r2SCAN predicts that La₂AgS₄ in No. 14 has an electron density of states mass of 3.1 m_e, an effective density of conduction states at 300 K of 1.4e+20 per cm³, a distance to the next conduction band of 0.00 eV, a hole mass of 2.2 m_e, a hole density of states mass of 5.0 m_e and an effective density of valence states at 300 K of 2.8e+20 per cm³.